| Compound | Space group | Functional | Result | experimental value |
|---|---|---|---|---|
| HfTiMnNiSi2 | P21/m | r2SCAN+rVV10 | formation energy per atom -0.8 eV/atom | - |
| Mn2Co4Ga | R-3m, No. 166 | r²SCAN | formation energy per atom -0.2 eV/atom | - |
| Sr3La2As4 | C2/m, No. 12 | r²SCAN | computed band-gap energy 0.0 eV | - |
| CsSr4YAs4 | P21/c, No. 14 | r²SCAN | formation energy per atom -1.2 eV/atom | - |
| CrNbRuSe6 | C2/m, No. 12 | r2SCAN+rVV10 | density 6.31 g/cm^3; decomposition energy (negative if stable) 45 meV/atom; cohesive energy per atom 4.43 eV/atom; N(E_F) 0.26 per eV per atom | - |
| Co2TiIn | Fm-3m, No. 225 | PBEsol | incompressibility 181 GPa | - |
| Fe5Ni5Si6 | Amm2, No. 38 | PBEsol | atomic volume 11 Å³ per atom | - |
| Sc3NiC4 | Immm, No. 71 | r²SCAN | computed band-gap energy 0.0 eV | band gap 0 eV (a metal, no gap) |
| Ag2HfSiO5 | P212121, No. 19 | r²SCAN | density 7.01 g/cm^3; decomposition energy (negative if stable) 98 meV/atom; cohesive energy per atom 5.69 eV/atom | - |
| TiWSn4 | F222 | r²SCAN | density 9.18 g/cm^3; cohesive energy per atom 4.27 eV/atom; N(E_F) 0.557 per eV per atom | - |
| InTaO | Pmma, No. 51 | r²SCAN | atomic volume 17 Å³ per atom | - |
| PtVSbS6 | P21/m | r2SCAN+rVV10 | atomic volume 20 Å³ per atom | - |